DFT results

When amorphous As5Se63Te32 is calculated with r2SCAN+rVV10 (remark: a learned potential made the glass), the specific heat capacity in the harmonic approximation at 100 K is 0.205 J g⁻¹ K⁻¹, the specific heat capacity in the harmonic approximation at 150 K is 0.233 J g⁻¹ K⁻¹, the specific heat capacity in the harmonic approximation at 200 K is 0.245 J g⁻¹ K⁻¹, the specific heat capacity in the harmonic approximation at 250 K is 0.252 J g⁻¹ K⁻¹, the specific heat capacity in the harmonic approximation at 300 K is 0.255 J g⁻¹ K⁻¹ and the specific heat capacity in the harmonic approximation at 400 K is 0.259 J g⁻¹ K⁻¹.
We ran r²SCAN on amorphous Fe₀.₄₅Co₀.₃₅Zr₀.₀₅B₀.₁₅ (remark: a learned potential made the glass) and found that its specific heat capacity in the harmonic approximation at 100 K is 0.230 J g⁻¹ K⁻¹, its specific heat capacity in the harmonic approximation at 150 K is 0.319 J g⁻¹ K⁻¹, its specific heat capacity in the harmonic approximation at 200 K is 0.370 J g⁻¹ K⁻¹, its specific heat capacity in the harmonic approximation at 250 K is 0.402 J g⁻¹ K⁻¹, its specific heat capacity in the harmonic approximation at 300 K is 0.422 J g⁻¹ K⁻¹ and its specific heat capacity in the harmonic approximation at 400 K is 0.445 J g⁻¹ K⁻¹.
When amorphous Al57Zn19Na14Si10 oxide is calculated with r2SCAN+rVV10 (remark: a learned potential made the glass), the specific heat capacity in the harmonic approximation at 500 K is 0.891 J g⁻¹ K⁻¹ and the specific heat capacity in the harmonic approximation at 600 K is 0.934 J g⁻¹ K⁻¹.
We ran r2SCAN+rVV10 on amorphous Hf84Mg16 oxynitride with 49% N (remark: a learned potential made the glass) and found that its specific heat capacity in the harmonic approximation at 100 K is 0.114 J g⁻¹ K⁻¹, its specific heat capacity in the harmonic approximation at 150 K is 0.167 J g⁻¹ K⁻¹, its specific heat capacity in the harmonic approximation at 200 K is 0.209 J g⁻¹ K⁻¹, its specific heat capacity in the harmonic approximation at 250 K is 0.241 J g⁻¹ K⁻¹, its specific heat capacity in the harmonic approximation at 300 K is 0.265 J g⁻¹ K⁻¹ and its specific heat capacity in the harmonic approximation at 400 K is 0.296 J g⁻¹ K⁻¹.
We ran r2SCAN+rVV10 on amorphous Si61Y39 oxide (remark: a learned potential made the glass) and found that its specific heat capacity in the harmonic approximation at 500 K is 0.718 J g⁻¹ K⁻¹ and its specific heat capacity in the harmonic approximation at 600 K is 0.756 J g⁻¹ K⁻¹.
When amorphous Fe₀.₈₂Ta₀.₀₆B₀.₁₂ is calculated with r²SCAN (remark: a learned potential made the glass), the specific heat capacity in the harmonic approximation at 100 K is 0.211 J g⁻¹ K⁻¹, the specific heat capacity in the harmonic approximation at 150 K is 0.291 J g⁻¹ K⁻¹, the specific heat capacity in the harmonic approximation at 200 K is 0.336 J g⁻¹ K⁻¹, the specific heat capacity in the harmonic approximation at 250 K is 0.363 J g⁻¹ K⁻¹, the specific heat capacity in the harmonic approximation at 300 K is 0.381 J g⁻¹ K⁻¹ and the specific heat capacity in the harmonic approximation at 400 K is 0.400 J g⁻¹ K⁻¹.
We ran r2SCAN+rVV10 on amorphous Hf₀.₈₂Y₀.₁La₀.₀₈O₁.₉₁ (remark: a learned potential made the glass) and found that its specific heat capacity in the harmonic approximation at 500 K is 0.331 J g⁻¹ K⁻¹ and its specific heat capacity in the harmonic approximation at 600 K is 0.341 J g⁻¹ K⁻¹.
We ran r²SCAN on amorphous W₀.₇₆B₀.₂₄ (remark: a learned potential made the glass) and found that its specific heat capacity in the harmonic approximation at 500 K is 0.165 J g⁻¹ K⁻¹ and its specific heat capacity in the harmonic approximation at 600 K is 0.168 J g⁻¹ K⁻¹.